According to PBEsol, a pseudomorphic Pd overlayer on Al(111) (remark: the same calculation in r2SCAN+rVV10 missed its lab check on wetting) has a differential formation energy per atom of monolayer 1, unstrained bulk metal reference (wetting if negative) of -0.77 eV, a per-atom energy of added monolayer 2 with the unstrained bulk metal as zero of 0.14 eV, a per-atom energy of added monolayer 3 with the unstrained bulk metal as zero of 0.11 eV, a Δγ for the first monolayer, bulk-metal reference of -1.76 J/m², a cohesive energy per atom of the first monolayer on the substrate, including film–substrate bonding, vs. free atoms (positive = bound) of 5.21 eV and an energy per film atom to move the first monolayer from on top of the substrate to just below its top layer of -0.61 eV.